{"compound": "barium indium oxide (Ba3InO)", "space_group": "Pm-3m", "method": "HISS", "bulk modulus [GPa]": 36}
{"compound": "CaGa4O7", "space_group": "C2/c", "system": "C substituting for O (site 2 of 4), 7.14% C", "method": "LAK", "net spin moment of the cell [μB]": 2, "largest spin moment on one atom [μB]": 0.860}
{"compound": "AgAu3In4O8", "space_group": "R-3m", "method": "PBEsol", "energy of formation [eV/atom]": -1.03}
{"compound": "Se", "space_group": "Cmcm", "system": "(010) surface, 7.8 Å film", "method": "r2SCAN", "remark": "doubtful", "density of states within about 0.2 eV of the Fermi level [states/eV per atom]": 0.489}